a vertical heterostructure of one HfS2 monolayer on one polar α-In2Se3-type Ga2S3 monolayer (1×1/1×1 stack, matching strain applied to the polar layer, its 6-fold side facing HfS2 and its polarization P pointing away) was studied in HSE06 on r2SCAN+rVV10 geometries (remark: not checked against measurements), where its valence band edge of HfS2 relative to the vacuum below the polar layer equals -5.419 eV, its conduction band offset (HfS2's edge minus the polar layer's) equals -0.147 eV and its conduction band edge of HfS2 relative to the vacuum below the polar layer equals -3.373 eV.